First-principles data

ordered SnS0.8Te0.2 in R-3m by DFT-HSE06 => average volume per atom 25.8 Å^3/atom
La2Al2Se3S in Cm by PET-OMat-S+D3(BJ) (machine-learned potential) => average volume per atom 23.5 Å^3/atom
In2SnSb in R3m by DFT-r2SCAN => average volume per atom 29.3 Å^3/atom
HgTlBiSnBr4 in Cm by r²SCAN+D3(BJ) => average volume per atom 35.3 Å^3/atom
Fr2PBr5 in I4mm by PET-MAD-S 1.6 (machine-learned potential) => average volume per atom 38.9 Å^3/atom
Cu2HgSnSe2Te2 in Fmm2 by DFT-r2SCAN => average volume per atom 27.4 Å^3/atom
MgCaO2 in R3m, at 4 GPa by PET-OMAD-S (machine-learned potential) => average volume per atom 14.0 Å^3/atom
La6IrO12 in R-3, +0.8% uniaxial strain along [0001] by DFT-r2SCAN => average volume per atom 16.1 Å^3/atom
YFClI in R3m by rVV10 => average volume per atom 24.8 Å^3/atom
ordered TaW0.5Mo0.5 in P4/mmm by EAM (force field) => average volume per atom 16.7 Å^3/atom
Ba2AgAs in Fm-3m by DFT-PBEsol => average volume per atom 31.0 Å^3/atom
Nb3Co2Cu in P-3m1 by DFT-HSE06 => average volume per atom 14.1 Å^3/atom